First-principles data

| formula | space group | method | Debye temperature from elastic constants [K] | lab value |
|---|---|---|---|---|
| Y3FeSb | Pm-3m | HSE06 | 243.9 | - |
| B6N5P | Pmm2 | PBEsol | 1627 | - |
| YInGa | P3m1 | PBEsol | 263.8 | - |
| Ba4Sb3AsO14 | C2/m | SevenNet-l3i5 (machine-learned potential) | 452.6 | - |
| ZnAl2SnN4 | I-42m | PBEsol | 603.0 | - |
| CsKPdH2 | R3m | PBEsol | 130.0 | - |
| MgAg2Te2 | P-3m1 | r²SCAN | 205.1 | - |
| TlAu2Sb | Pm | PBEsol | 134.9 | - |
| NbIr2Cu | P4/mmm | PBEsol | 386.4 | - |
| CaPb2SnTe4 | P4/mmm | PBEsol | 200.8 | - |
| Mg4S2SeTe | Pm | PET-OMat-S (machine-learned potential) | 262.6 | - |
| RbMg4PAs2 | P4/mmm | PBEsol | 270.2 | - |
| Rb5AuI4 | I4/mmm | PBEsol | 105.3 | - |
| Hf3Ti2In | Cmmm | PBEsol | 257.6 | - |
| BaCdSe2 | P63/mmc | PBEsol | 186.2 | - |
| ScZr4Al | Cmmm | r²SCAN | 285.4 | - |
| Nb2Mo2CN3 | Pm | PBEsol | 787.4 | - |
| LiMgGaO3 | Imm2 | PBEsol | 758.6 | - |
| LaHfNbO6 | P-31c | PBEsol | 398.1 | - |
| MgAlAsO | Pca21 | MACE-MPA-0 (machine-learned potential) | 333.6 | - |
| HfNbZnIn | P4mm | HSE03 | 308.1 | - |
| RbYIn2I6 | R3 | r²SCAN | 62.28 | - |
| MgInGaTe4 | I-4 | PBEsol | 176.4 | - |
| In2Ga2AlAs5 | Imm2 | PET-OMAD-S (machine-learned potential) | 272.6 | - |
| B5PAs2Sb2 | Imm2 | PET-OMat-S (machine-learned potential) | 581.2 | - |
| V5Pt | Cmmm | PBEsol | 447.1 | - |
| InHHfF6 | P1 | HSE06 | 98.36 | - |
| ZrSe2 (zirconium diselenide) | P21/m | PBEsol | 269.7 | - |
| AcZn2PN4 | I-42m | PBEsol | 449.3 | - |
| LaPdAuAg | R3m | PBEsol | 182.6 | - |
| rhombohedral tin telluride | - | PBEsol | 223.9 | SnTe (cubic, Fm-3m): Debye temperature = 140 K |
| Sn3Pb3S2Se4 | C2 | PBEsol | 231.2 | - |